First-principles data

At the rev-vdW-DF2 level, rhombohedral C (R-3m) (biaxial ε∥ = -3%, (0001) plane) shows an a-axis length of 2.391 angstrom, a unit cell dimension c of 20.08 angstrom, a density of 2.408 g/cm3, an average nearest-neighbor distance of 1.380 angstrom, a min. C–1NN distance of 1.380 angstrom and a longest C–neighbour distance in the first coordination sphere of 1.380 angstrom. Measurements on unstrained C (phase not stated) find a density of 3.52 g/cm³ (single crystal, 298 K, listed as crystal).